Calculated properties

RbMgBi (P4/nmm) was studied in WC, where its hole mass (harmonic mean over directions) equals 0.404 m_e.
Within LAK, Br$_2$Cl$_2$I$_2$Rb$_2$Te (#12) is found to have a hole mass (harmonic mean over directions) of 1.056 m_e.
zinc metatitanate (#36) was studied in DFT (LDA), where its hole mass (harmonic mean over directions) equals 1.812 m_e.
Within r2SCAN+rVV10, At$_2$Br (#5) (remark: doubtful) is found to have a hole mass (harmonic mean over directions) of 1.392 m_e.
Cl$_5$Cs$_2$HfI (#107) was studied in DFT-r2SCAN, where its hole mass (harmonic mean over directions) equals 1.035 m_e, its shear modulus (Hill average) equals 6.22 GPa, its Young's modulus (Hill average) equals 15.73 GPa, its elastic constant C11 equals 20.63 GPa, its elastic constant C12 equals 5.77 GPa and its elastic constant C13 equals 8.13 GPa.
Within r2SCAN+SOC, Cd$_2$P$_4$SiSn (#82) is found to have a hole mass (harmonic mean over directions) of 0.307 m_e.
GeBiSbTe4 (P21/m) was studied in optB88-vdW, where its hole mass (harmonic mean over directions) equals 0.127 m_e.
O$_3$PbRu (#11) was studied in r2SCAN+D3(BJ), where its hole mass (harmonic mean over directions) equals 0.631 m_e.